Computed values

According to PET-OMat-S+D3(BJ) (machine-learned potential), SrMoS4 in I41/amd, No. 141 (+4.5% biaxial strain in the (001) plane) has a total energy per atom referenced to zero strain of 17.80 meV atom⁻¹ and an average in-plane stress (tensile positive) of 1.946 GPa.

At the PBEsol level, MnFe2MgN in P4/mmm (-1% biaxial strain in the (001) plane) shows a cell volume per atom of 10.5 Å³ per atom.

At the r²SCAN+D3(BJ) level, HfSn2Se6 in R-3, No. 148 (-2% biaxial strain in the (0001) plane) shows a total energy per atom referenced to zero strain of 8.840 meV atom⁻¹ and an average in-plane stress (tensile positive) of -2.739 GPa.

According to GAM, CuCd2AlTe4 in I-42m, No. 121 has a Debye temperature from elastic constants of 182.6 K.

At the MACE-MPA-0 (machine-learned potential) level, BaRu2Ga5 in Immm, No. 71 (+1% biaxial strain in the (001) plane) shows a total energy per atom referenced to zero strain of 1.388 meV atom⁻¹ and an average in-plane stress (tensile positive) of 1.075 GPa.

At the WC level, Fe4PdPtB4 in P4/m, No. 83 (spins alternating (001) planes) shows a calculated energy band gap of 0.00 eV.

According to r²SCAN-L, CuIn2PtO6 in R3, No. 146 has an average DOS within approximately ±0.2 eV of the Fermi level of 0.396 states/eV per atom, a spin polarisation in the vicinity of the Fermi level of -99.92 % and a largest on-site spin moment of 0.578 μ_B.

At the SevenNet-0 (machine-learned potential) level, HfTi2Zn2Al2 in C2/m shows a cell volume per atom of 16.4 Å³ per atom.

At the r²SCAN+D3(BJ) level, HfZr2Se6 in P-31c, No. 163 shows an electron effective mass m* of 0.51 m_0.

At the PBEsol level, TaV6 in I4/mmm, No. 139 shows an average DOS within approximately ±0.2 eV of the Fermi level of 1.625 states/eV per atom, a GH of 37.42 GPa, a VRH-averaged elastic modulus E of 105.6 GPa, an elastic constant C11 of 288.0 GPa, an elastic constant C12 of 148.6 GPa and an elastic constant C13 of 156.0 GPa.

According to r²SCAN, Mg2LaAs2 in P-3m1, No. 164 has a cell volume per atom of 24.0 Å³ per atom.

At the HSE06 level, ordered Mg0.4Zn0.6S in I-4m2, No. 119 shows a calculated Eg (direct) of 3.682 eV.